Computed values

## amorphous oxide of In and Ga in the atomic ratio 1:5, O atom (bonded to 3 Ga; 3.23 Å from the defect) at an O vacancy (charge 0; the missing O was bonded to 3 Ga; nearest metals Ga at 1.5 Å, Ga at 1.5 Å, Ga at 3.4 Å, Ga at 3.7 Å and Ga at 3.7 Å)
DFT (r2SCAN) results
remark: such values missed their lab check; a learned potential made the glass; includes a lasting rearrangement of the glass
¹⁷O QCC (C_Q): 5.80 MHz
ηQ: 0.10

## V at the Σ7 symmetric tilt grain boundary with [0001] tilt axis and (21-30) boundary plane in hcp Ru, solute swapped for a Ru atom 1.1 Å from the plane of the boundary, one per 0.61 nm² of boundary area
DFT (r2SCAN) results
remark: this method missed its lab check
segregation energy ΔE_seg from a bulk Ru substitutional site (negative if bound): -0.14 eV

## Ti (P63/mmc), free-standing 0.51 nm thick (10-10) film, 4 atomic layers, both faces Ti-terminated and cut 0.85 Å above the next layer, 300 K, current along [0001]
DFT (r2SCAN) results
remark: not checked against measurements; a lower magnetic state may have been missed; magnetic here, unlike the bulk, perhaps spuriously; functionals differ widely on its moments
ballistic-limit G/W: 6.12 G₀/nm
conductance per unit cross-section in the ballistic limit: 0.933 ×10¹⁵ S/m²
conductance per unit cross section relative to bulk in the ballistic limit: 1.36
bulk-normalized conductivity (CRTA, same τ as bulk): 1.08
majority-spin fraction of the ballistic conductance: 51 %

## β-Si3N4(0001) terminated with 6.0 NH2 and 6.0 NH groups per nm², reaction N-H* + TiCp(NMe2)3 → N-Ti(C5H5)(NMe2)2* + HNMe2 (first ligand exchange), 1.50 nm² surface cell
HSE06-D3(BJ)//r2SCAN+rVV10 results
remark: r2SCAN+rVV10 missed its lab check on barriers; includes a rearrangement after desorption
largest energy rise from any state to any later state along the reaction coordinate, including product desorption: 1.56 eV

## F-43m InSb containing 2.3×10²⁰ cm⁻³ of Mg_In defects (1.56% of In sites), periodically repeated neutral impurity, at the pure host's r2SCAN+rVV10 lattice constants, SOC not included
TASK on r2SCAN geometries results
remark: the same calculation in HSE06 missed its lab check
optical bandgap increase with EF lowered rigidly in the undoped host bands to give the same hole count: 0.271 eV
optical effective mass of the undoped host at the same hole concentration in the rigid-band approximation: 0.352 m_e
unscreened free-carrier plasma energy from rigid emptying of the undoped host's valence bands to the same hole concentration: 0.939 eV

## H_i near the Al2O3/InAs(001) interface with In termination, 0.1 Å into the amorphous Al2O3 from interface 2, the lower cation-terminated (001) face of InAs against Al2O3, bonded to 1 O at charge +1, bonded to 1 O at charge -1
HISS results
remark: one site in one model; one charge is only metastable; includes a wider rearrangement of the stack; the H stays a proton, with its electrons on the stack's own atoms; a charge may be bound only by the small cell; an unsure charge correction; the same calculation in HSE06 missed its lab check
+1/0 CTL relative to the InAs VBM: 0.95 eV
0/-1 CTL relative to the InAs VBM: 0.91 eV

## CHCCCHCCHO adsorbed on the Ir(100) surface
optB88-vdW//rev-vdW-DF2 results
remark: the same calculation in rev-vdW-DF2 missed its lab check
formation energy (gas-phase references: CH4, H2O, H2): 5.93 eV

## Ti2AlC (P6_3/mmc, hexagonal), vacancy-mediated migration of Au, substituting for Al, as a complex with a vacant Al site
optB86b-vdW on r2SCAN geometries results
remark: not checked against measurements
solute–vacancy binding energy (positive = attractive): 0.20 eV

## I-modified Cu(111) (4.6 I nm⁻² added to the bare surface), recoil ejection of CuI from the surface, whole CuI group kicked away from the surface along its normal, ligands shared with neighbours included, 9 Cu-Cu and 2 I-Cu surface bonds, Cu 2.22 Å below the topmost atom, 0.66 nm² slab cell at 0 K, single trajectory, 6.109 eV recoil
r2SCAN molecular dynamics results
maximum magnitude of the restoring force acting on the outgoing CuI: 1.53 eV/Å
Δz(CuI) at peak force: 0.470 Å
ejection angle from the surface normal as the CuI clears the surface: 54 deg
in-plane COM kinetic energy of the outgoing CuI as it escapes the surface: 0.34 eV
internal kinetic energy E_kin,int of CuI on clearing the surface: 0.06 eV
E_kin of the slab at the instant the ejected CuI clears the surface: 0.76 eV

## hydroxylated monoclinic HfO2(-111), with 2.3 terminal OH and 2.3 bridging OH per nm², then modified (added HCl: 0.8 per nm²), recoil ejection of Cl from the surface, kick along the outward normal to the Cl atom, which has 1 Cl-Hf bond to the surface and is outermost, 1.31 nm² cell at 0 K
r2SCAN molecular dynamics results
remark: not checked against measurements; it probably comes clear as an ion, and the cost of making it neutral is counted; from the kinematics of one elastic head-on hit from behind, so not a sputtering threshold
min. He ion impact energy for threshold recoil: 16.5 eV
min. Ne ion impact energy for threshold recoil: 6.52 eV
min. Ar ion impact energy for threshold recoil: 6.05 eV
min. Kr ion impact energy for threshold recoil: 7.21 eV
min. Xe ion impact energy for threshold recoil: 9.00 eV
minimum electron kinetic energy needed to reach the recoil threshold: 89.5 keV

## reaction Ta((CH3)3CN)* → Ta* + (CH3)3CN* on Al-terminated Al3Ta(110) precovered with 17.2 Al per nm², 1.4 nm² surface supercell
RPBE//rev-vdW-DF2 results
remark: the barrier may be far too high, as the path may not begin at the reactant's lowest pose; the surface itself rearranges; a lower path, on which other bonds change too, may exist; the clean surface was searched harder than the layer; only an estimate, as no saddle converged
TS energy shift, covered minus clean surface, gas-referenced: 0.58 eV

## amorphous HfO2/monolayer WSe2 stack, O atom (bonded to 1 H at 0.97 Å and 2 Hf at 2.11 to 2.16 Å; bonded to the added H; 0.8 Å into the amorphous HfO2 from the interface) at a Se vacancy with added 2 H (charge +2; 1.3 Å into the monolayer WSe2 from the interface) in a stack
HSE06 ΔSCF on HSE06+D3(BJ) geometries results
remark: atoms' shifts narrowly missed their lab check; one small model of the interface
EB − ⟨EB⟩ for O 1s (average taken inside the amorphous HfO2 without the defect): 1.78 eV